First-principles data

r²SCAN gives Ni2Mo in Fd-3m (remark: doubtful) a phonon-limited resistivity at 300 K of 53.2 μΩ cm. GGA-PBEsol predicts that ordered ZrCuGe0.5Si0.5As in P-4m2 has a phonon-limited resistivity at 300 K of 17.8 μΩ cm. r²SCAN predicts that CuNi2Zr in I4/mmm has a phonon-limited resistivity at 300 K of 13.9 μΩ cm. GGA-PBEsol gives TiTaN2 in Cmc2_1 (on the lattice of TaWN2) a phonon-limited resistivity at 300 K of 30.4 μΩ cm. r²SCAN predicts that Al3Ni2IrY3 in P-62m (on the lattice of Y3IrPd2Al3) has a phonon-limited resistivity at 300 K of 61.7 μΩ cm. GGA-PBEsol gives BaLi2AlS4 in I222 (remark: doubtful) a phonon-limited resistivity at 300 K of 359.0 μΩ cm. GGA-PBEsol predicts that Nb6CN2 in P312 has a phonon-limited resistivity at 300 K of 22.0 μΩ cm. r²SCAN gives W6PtAl in Pm-3 a phonon-limited resistivity at 300 K of 33.0 μΩ cm. r²SCAN predicts that ZnGaCu in P4/nmm has a phonon-limited resistivity at 300 K of 6.5 μΩ cm. r²SCAN predicts that ZnAg2Sr in R-3m has a phonon-limited resistivity at 300 K of 13.1 μΩ cm. r²SCAN gives ordered Hf0.25Zr0.75C in Pm-3m (on the lattice of HfNb3C4) a phonon-limited resistivity at 300 K of 11.1 μΩ cm. r²SCAN predicts that Nb6CN5 in P-6m2 has a phonon-limited resistivity at 300 K of 24.8 μΩ cm. GGA-PBEsol predicts that V3Nb3Ir2 in R32 has a phonon-limited resistivity at 300 K of 36.9 μΩ cm. r²SCAN gives Al4Ag in R-3m a phonon-limited resistivity at 300 K of 4.9 μΩ cm. GGA-PBEsol gives GaCaBa in I4mm a phonon-limited resistivity at 300 K of 39.8 μΩ cm. GGA-PBEsol predicts that BaAgAl2Si in Imm2 (on the lattice of BaMgAl2Si) has a phonon-limited resistivity at 300 K of 28.8 μΩ cm. GGA-PBEsol predicts that Si2CGe in P63mc (-0.75% biaxial strain in the (0001) plane) has a phonon-limited resistivity at 300 K of 42.9 μΩ cm. GGA-PBEsol gives Al4NiPdY2 in Amm2 (on the lattice of Y2PdAuAl4) a phonon-limited resistivity at 300 K of 38.1 μΩ cm. r²SCAN gives MoCu3Zn2 in P4/mmm (remark: doubtful) a phonon-limited resistivity at 300 K of 11.1 μΩ cm. GGA-PBEsol gives AlZn2Pt in P6_3/mmc a phonon-limited resistivity at 300 K of 9.4 μΩ cm. GGA-PBEsol predicts that Cu2AgZn3 in P4/mmm has a phonon-limited resistivity at 300 K of 5.0 μΩ cm. r²SCAN gives InY2N in P6_3/mmc a phonon-limited resistivity at 300 K of 50.8 μΩ cm. GGA-PBEsol gives Ti3WCN in Imm2 a phonon-limited resistivity at 300 K of 34.2 μΩ cm. r²SCAN predicts that TaZr4HfN6 in P3m1 has a phonon-limited resistivity at 300 K of 41.1 μΩ cm.